At the r2SCAN level, cleavage through a sheet of O on Si sites in the (111) plane of CoSi2 (space group Fm-3m) (fluorite-type structure, 2.05 O per nm² or 1 per 4 primitive cells of the plane, neutral cell, cut between atomic planes 1.53 Å apart, with Si outermost on both sides, with O on the relaxed surface after cleaving) (remark: r2SCAN probably overstates the clean faces' magnetism) shows a q_Bader(O) of -1.34 e, a shortest oxygen-silicon distance of 1.716 Å and an O height above the topmost host atom of -0.28 Å.
At the transition-state theory with Eckart tunneling on r²SCAN-D4//ωB97X-D3(BJ) (ωB97X-V for some structures) level, the gas-phase formation of WH(CH3)5 and AlH2(CH3) from W(CH3)6 and AlH3 via ligand exchange (remark: not checked against measurements; overstated, as the saddle lies below the reactants) shows a log10 k at 100 °C (high-pressure limit, k in cm³ molecule⁻¹ s⁻¹) of -11.2, a log10 k at 200 °C (high-pressure limit, k in cm³ molecule⁻¹ s⁻¹) of -11.7, a log10 k at 300 °C (high-pressure limit, k in cm³ molecule⁻¹ s⁻¹) of -11.9 and a log10 k at 400 °C (high-pressure limit, k in cm³ molecule⁻¹ s⁻¹) of -12.1.
At the TASK level, an extra oxygen atom in an interstitial position near the SiO2/SiC(1-100) boundary (4H polytype) (0.0 Å into the 4H-SiC from interface 2, bonded to 2 Si at charge +1, bonded to 2 Si at charge -2) (remark: one site in one model; its rebonding leaves an atom further out short of a bond; the defect moves or rebonds away from this site; its depth differs with its charge; the same calculation in HSE06 missed its lab check) shows a Hubbard U of the defect level, U_eff, with q = 0 as the middle charge state of 3.15 eV and a Hubbard U of the defect level, U_eff, with q = -1 as the middle charge state of -1.40 eV.
At the PBE0-D3(BJ)/SMD//B3LYP-D4 level, the aqueous cleavage of the Ge-O bond of Ge(GeH3)2(OH)-OGeH3 (a cluster model of germanium's native oxide) by HF with H3O⁺ (extra explicit H2O: 3, etchant: 1 mol/L, preassociated, pathway: direct, no adduct) (remark: this method missed its lab check; a lower path may exist) shows an overall free-energy barrier ΔG‡ (25 °C, largest climb from the reactants or any earlier minimum, even an off-pathway one) of 24.2 kJ mol⁻¹ and a log10 of the Eyring rate constant per bond (s⁻¹) at 25 °C and 1 M preassociated etchant of 8.6.
According to detailed balance with unit sticking on optB88-vdW//rev-vdW-DF2, Si-terminated HfSi(210) (lattice constants b < c < a) with adsorbed HfF4 (remark: the same calculation in rev-vdW-DF2 missed its lab check on binding energies) has a common logarithm of the desorption rate coefficient k_des in s⁻¹ at 200 °C of -6.9, a common logarithm of the desorption rate coefficient k_des in s⁻¹ at 300 °C of -2.7 and a common logarithm of the desorption rate coefficient k_des in s⁻¹ at 400 °C of 0.2.
According to HSE06, N on O's site next to N on O's site in cubic Y2O3 (space group Ia-3) (charge -1, spin 1/2, about C2 symmetry, nucleus: Y with 5 O at 2.25 to 2.35 Å and 1 N at 2.35 Å, 2.35 Å from the atom with the most spin, mean of 2 alike) (remark: this charge is never the stable one; the isotropic part lacks core polarization) has a smallest-magnitude principal value of the ⁸⁹Y hyperfine tensor of -22.9 MHz, an intermediate-magnitude principal component of A(⁸⁹Y) of -23.0 MHz and a ⁸⁹Y principal hyperfine coupling constant (largest in magnitude) of -38.2 MHz.
At the HSE06 level, ZrO2:(Ba,Nb) in the polar Pca2₁ phase, on 6.25% and 12.5% of cation sites respectively (stress-free, Zr26Nb4Ba2O64 SQS supercell, one configuration) (remark: not checked against measurements) shows a mean electronic dielectric constant of 4.79.
According to HISS, a vanadium substitutional in diamond (carbon) (μ_tot(q = +1) = 0 μB, μ_tot(q = 0) = 1 μB) (remark: such values missed their lab check) has a relaxation energy in charge state +1, from the equilibrium geometry of charge state 0 of 0.29 eV, a Huang–Rhys factor for lattice relaxation after the charge-state change 0 → +1, evaluated in charge state +1 of 6.5, an effective phonon frequency ħΩ for charge state +1 in the +1/0 configuration coordinate diagram of 44 meV, a relaxation energy in charge state 0, from the equilibrium geometry of charge state +1 of 0.83 eV, a Huang–Rhys factor for lattice relaxation after the charge-state change +1 → 0, evaluated in charge state 0 of 24 and an effective phonon frequency ħΩ for charge state 0 in the +1/0 configuration coordinate diagram of 34 meV.
According to HSE06, C on O's site next to W on Hf's site in HfZrO4 (space group Pc) (an ordered alloy, in its lowest form at each charge) (remark: not checked against measurements) has a relaxation volume in charge state -1 with the Fermi level at the valence band maximum of 3.9 Å³ and a charge-state -1 relaxation volume, Fermi level pinned to the conduction band edge of 2.1 Å³.
At the optB88-vdW//rev-vdW-DF2 level, the reaction 1/2 [ScI3]2(g) + 4 SiHCl3(g) → ScSi(s) + 3 SiCl3I(g) + 1/2 H2(g) + 3 HCl(g) (remark: this method missed its lab check, putting depositions too far uphill) shows a reaction energy without zero-point or thermal corrections of 4.05 eV, a reaction free energy at 200 °C with each gas at 1 bar of 2.88 eV, a reaction free energy at 300 °C with each gas at 1 bar of 2.66 eV and a reaction free energy at 400 °C with each gas at 1 bar of 2.44 eV.
According to r²SCAN+rVV10, the etch step (*O)2SiF2 + F(g) → (*O)SiF3 + *O• (F• breaking the Si-O back bond, from the Si side) on α-quartz SiO2 (0001), 9.7 F/nm² (A = 1.44 nm² per surface cell) has an equilibrium length of the newly formed Si-F bond in the optimized product structure of 1.57 Å.
At the r2SCAN level, a Ge dangling bond (backed by two Ge and one Si) with added OH near the interface of SiO2 on relaxed Si0.25Ge0.75(001) (located in Si0.25Ge0.75, interface 2 at a distance of 0.5 Å) (remark: one site in one model; the site was built around H, so may be tight; a lower structure may be missing; not checked against measurements) shows a passivation reaction energy (negative if exothermic) exchanging atoms with O2 molecules and H2 molecules at a Fermi level at mid-gap of Si0.25Ge0.75 of -3.22 eV and a ΔEr of passivation by H2O releasing 1/2 H2 (ΔEr < 0 exothermic), EF = midgap of Si0.25Ge0.75 of -0.74 eV.